Calculated properties

Calculations on LaVGe3 (space group #194) with r²SCAN yield a shear modulus of 67.6 GPa, a Young's modulus of 162 GPa, a Poisson ratio of 0.20, a density of 6.86 g/cm³, a hydrostatic bulk modulus of 88.6 GPa and a universal anisotropy index of 0.10.
Calculations on Ti4C2BiAs (space group #187) with r²SCAN yield a reflectance (450 nm) of 43 %, a reflectance (550 nm) of 46 %, a reflectance (633 nm) of 52 % and a reflectance (650 nm) of 52 %.
Calculations on CuCoHfS4 (space group #74) with r²SCAN yield a quadrupole coupling size (Co) of 11.5 MHz, a highest NQR line (Co) of 2.46 MHz, a field gradient Vzz (Hf) of 8.02 ×10²¹ V/m², a field gradient's asymmetry (Hf) of 0.02, a quadrupole coupling size (Hf) of 653 MHz and a highest NQR line (Hf) of 140 MHz.
Calculations on TiV2PtN (space group #123) with r²SCAN yield a sizes of spin moments (with spin-orbit coupling, V) of 1.08 μB.
With r2SCAN+U, we obtain for Co2(SO4)3 (cobalt(III) sulfate) (space group #60) a net magnetic moment of 0.00 μB/atom.
Calculations on ScPt2Si3 (space group C2/m) with r²SCAN yield a computed band gap with spin-orbit coupling of 0.00 eV.
With r2SCAN+rVV10, we obtain for K4HCl3 (space group #65) a formation energy of -1.78 eV/atom.
With r²SCAN, we obtain for Ti2Zn2Ga (space group #65) an electrons per atom (filled shells, Ga 4p) of 2.5 and a band centre from the Fermi level (filled shells, Ga 4p) of -3.29 eV.